DFT results

Calculations on m-ZrO₂ (P21/c) (epitaxially strained to the (001) plane of the polar phase at +2% biaxial strain, in its own lowest-energy orientation) with r²SCAN+rVV10 (remark: not checked against measurements) yield a shortest edge of the pseudocubic cell of 5.155 Å, a middle edge of the pseudocubic cell of 5.162 Å and a longest edge of the pseudocubic cell of 5.376 Å. With LDA, we obtain for (Al,Ce):ZrO₂, tetragonal P42/nmc, 6.25% Al plus 3.12% Ce cation-site substitution with compensating vacancies on 1.56% of O sites (σ = 0, single SQS configuration, Zr₂₉Al₂CeO₆₃) (remark: not checked against measurements) a shortest edge of the pseudocubic cell of 5.047 Å, a middle edge of the pseudocubic cell of 5.047 Å and a longest edge of the pseudocubic cell of 5.071 Å. With r²SCAN, we obtain for the polar Pca2₁ phase of HfO₂ with 3.12 cat.% Ba and compensating vacancies on 1.56% of O sites (lattice-matched to the polar phase's (001) plane under 0% biaxial strain, own minimum-energy orientation, cation disorder from a single Hf₃₁BaO₆₃ SQS) (remark: not checked against measurements) a shortest edge of the pseudocubic cell of 5.033 Å, a middle edge of the pseudocubic cell of 5.087 Å and a longest edge of the pseudocubic cell of 5.269 Å. Calculations on tetragonal (P42/nmc) ZrO2 with La on 12.5% of the cation sites and compensating vacancies on 3.12% of the O sites (clamped to the polar phase's (001) plane at -2% biaxial strain, in its own lowest orientation, one quasi-random Zr28La4O62 cell) with LDA (remark: not checked against measurements) yield a shortest edge of the pseudocubic cell of 4.992 Å, a middle edge of the pseudocubic cell of 5.099 Å and a longest edge of the pseudocubic cell of 5.181 Å. With r²SCAN+rVV10, we obtain for tetragonal (P42/nmc) HfO2 with Ti on 6.25% of the cation sites (clamped to the polar phase's (111) plane at +1% biaxial strain, in its own lowest orientation, one quasi-random Hf30Ti2O64 cell) (remark: not checked against measurements; the tetragonal cell is distorted, and is tetragonal only on average) a shortest edge of the pseudocubic cell of 5.017 Å, a middle edge of the pseudocubic cell of 5.066 Å and a longest edge of the pseudocubic cell of 5.194 Å. Calculations on the antipolar Pbca phase of Hf₀.₅Zr₀.₅O₂ (lattice-matched to the polar phase's (111) plane under +2% biaxial strain, own minimum-energy orientation, cation disorder from a single Hf₁₆Zr₁₆O₆₄ SQS) with PBEsol (remark: not checked against measurements) yield a shortest edge of the pseudocubic cell of 5.061 Å, a middle edge of the pseudocubic cell of 5.095 Å and a longest edge of the pseudocubic cell of 5.278 Å. With LDA, we obtain for monoclinic ZrO₂ (P21/c) with compensating vacancies on 3.12% of the O sites and 12.5 cat.% Al successively filling adjacent cation planes perpendicular to the b axis of the polar phase (no applied stress or strain, modeled with a Zr₂₈Al₄O₆₂ cell) (remark: not checked against measurements) a shortest edge of the pseudocubic cell of 5.072 Å, a middle edge of the pseudocubic cell of 5.104 Å and a longest edge of the pseudocubic cell of 5.262 Å. With r²SCAN, we obtain for Gd-doped monoclinic ZrO₂ (P21/c) with Gd on 6.25% of cation sites and charge-compensating vacancies on 1.56% of O sites (lattice-matched to the polar phase's (001) plane under +1% biaxial strain, own minimum-energy orientation, cation disorder from a single Zr₃₀Gd₂O₆₃ SQS) (remark: not checked against measurements) a shortest edge of the pseudocubic cell of 5.150 Å, a middle edge of the pseudocubic cell of 5.308 Å and a longest edge of the pseudocubic cell of 5.345 Å. With r²SCAN, we obtain for ZrO₂, tetragonal, S.G. P42/nmc, cation sites 6.25% Ga and 6.25% Nb (σ = 0, single SQS configuration, Zr₂₈Ga₂Nb₂O₆₄) (remark: not checked against measurements) a shortest edge of the pseudocubic cell of 5.074 Å, a middle edge of the pseudocubic cell of 5.077 Å and a longest edge of the pseudocubic cell of 5.264 Å. Calculations on Mg-doped monoclinic Hf₀.₅Zr₀.₅O₂ (P21/c) with Mg on 3.12% of cation sites and charge-compensating vacancies on 1.56% of O sites (lattice-matched to the polar phase's (001) plane under +1% biaxial strain, own minimum-energy orientation, cation disorder from a single Zr₁₆Hf₁₅MgO₆₃ SQS) with PBEsol (remark: not checked against measurements) yield a shortest edge of the pseudocubic cell of 5.083 Å, a middle edge of the pseudocubic cell of 5.239 Å and a longest edge of the pseudocubic cell of 5.286 Å. With r²SCAN+rVV10, we obtain for Hf₀.₅Zr₀.₅O₂, tetragonal, S.G. P42/nmc, cation sites 3.12% Y and 3.12% Ta (σ = 0, single SQS configuration, Hf₁₅Zr₁₅YTaO₆₄) (remark: not checked against measurements) a shortest edge of the pseudocubic cell of 5.067 Å, a middle edge of the pseudocubic cell of 5.071 Å and a longest edge of the pseudocubic cell of 5.196 Å. Calculations on gallium and niobium co-doped Hf₀.₅Zr₀.₅O₂, monoclinic P21/c polymorph, 12.5% and 12.5% of cation sites respectively (σ = 0, single SQS configuration, Hf₁₂Zr₁₂Ga₄Nb₄O₆₄) with r²SCAN+rVV10 (remark: not checked against measurements) yield a shortest edge of the pseudocubic cell of 5.068 Å, a middle edge of the pseudocubic cell of 5.103 Å and a longest edge of the pseudocubic cell of 5.305 Å.